HSE06@PBE predicts that ZnCdTe₂ in P-4m2, No. 115 (-1.5% [100] uniaxial strain) has a calculated smallest direct gap of 1.643 eV.